Simulation summary

At the HSE06 on r²SCAN geometries level, an O atom (neighbours Ga at 1.86 Å (which has 3 O), Zn at 1.88 Å (4 O), In at 2.23 Å (6 O), Zn at 2.31 Å (5 O); 2.87 Å from the defect) at interstitial H (charge -1; as H on metal; nearest metals Ga at 1.6 Å, Zn at 2.4 Å, Ga at 3.3 Å, Zn at 3.4 Å and Zn at 3.5 Å) in InGaZnO4 in a low-density amorphous state at 4.75 g/cm³ (remark: such values missed their lab check; a learned potential made the glass; usually not the lowest form at this charge) shows a quadrupole coupling C_Q of ¹⁷O of 3.91 MHz and a field-gradient asymmetry η of 0.37. At the HSE06 on r²SCAN geometries level, an O atom (bonded to 2 Ga and 1 Zn; to 2 Ga without the defect; 3.32 Å from the defect) at an O vacancy (charge 0; the missing O was bonded to 1 In, 1 Ga and 1 Zn; nearest metals Zn at 1.5 Å, Ga at 1.6 Å, In at 2.5 Å, Ga at 3.1 Å and Ga at 3.1 Å) in a-InGaZnO (In:Ga:Zn = 1:3:2) (remark: such values missed their lab check; a learned potential made the glass) shows a quadrupole coupling C_Q of ¹⁷O of 5.12 MHz. At the HSE06 on r²SCAN geometries level, an O atom (bonded to 2 In and 1 Ga; 3.89 Å from the defect) at interstitial H (charge -1; as a hydroxyl; nearest metals Zn at 2.3 Å, Zn at 2.4 Å, Ga at 2.5 Å, In at 2.7 Å and In at 3.0 Å) in a-InGaZnO (In:Ga:Zn = 1:2:1) (remark: such values missed their lab check; a learned potential made the glass; metals trap two of the electrons, and in HSE06 such forms are almost never as stable as charge +1) shows a quadrupole coupling C_Q of ¹⁷O of 4.08 MHz. According to HSE06 on r²SCAN geometries, an O atom (bonded to 1 In, 1 Ga and 2 Zn; 3.80 Å from the defect) at interstitial H (charge +1; as a hydroxyl; nearest metals Zn at 2.3 Å, Zn at 2.6 Å, Zn at 2.7 Å, In at 2.8 Å and In at 2.8 Å) in a-InGaZnO (In:Ga:Zn = 4:2:3) (remark: such values missed their lab check; a learned potential made the glass) has a quadrupole coupling C_Q of ¹⁷O of -1.75 MHz. According to r²SCAN, an O atom (bonded to 4 In; 2.84 Å from the defect) at interstitial H (charge +1; as a hydroxyl; nearest metals In at 2.6 Å, In at 2.6 Å, In at 2.8 Å, In at 2.9 Å and In at 3.1 Å) in a-InGaZnO (In:Ga:Zn = 3:1:1) (remark: such values missed their lab check; a learned potential made the glass) has a quadrupole coupling C_Q of ¹⁷O of 1.83 MHz and a field-gradient asymmetry η of 0.40. At the r²SCAN level, an O atom (bonded to 2 Ga and 1 Zn; 3.46 Å from the defect) at an O vacancy holding two H (charge +2; as one H on metal and a hydroxyl; the missing O was bonded to 1 Ga and 3 Zn; nearest metals Ga at 1.8 Å, Zn at 2.1 Å, Zn at 2.3 Å, Zn at 2.8 Å and Zn at 3.3 Å) in a-InGaZnO (In:Ga:Zn = 1:3:6) (remark: such values missed their lab check; a learned potential made the glass; the structure isn't a minimum in HSE06) shows a quadrupole coupling C_Q of ¹⁷O of 5.53 MHz and a field-gradient asymmetry η of 0.76. According to LAK on r²SCAN geometries, an O atom (bonded to 2 In and 2 Ga; 3.90 Å from the defect) at interstitial H (charge +1; as a hydroxyl; nearest metals In at 2.4 Å, Ga at 2.5 Å, In at 2.6 Å, Ga at 3.0 Å and Ga at 3.4 Å) in amorphous In-Ga oxide (In:Ga = 1:5) (remark: such values missed their lab check; a learned potential made the glass) has a quadrupole coupling C_Q of ¹⁷O of 2.61 MHz. According to HSE06 on r²SCAN geometries, an O atom (bonded to 2 In and 1 Ga; 1.65 Å from the defect) at interstitial H (charge -1; as a hydroxyl; nearest metals In at 2.6 Å, In at 2.6 Å, In at 2.7 Å, Ga at 2.8 Å and Ga at 2.9 Å) in amorphous In-Ga oxide (In:Ga = 3:1) (remark: such values missed their lab check; a learned potential made the glass; it may ionize in a larger cell; metals trap two of the electrons, and in HSE06 such forms are almost never as stable as charge +1) has a quadrupole coupling C_Q of ¹⁷O of 3.45 MHz.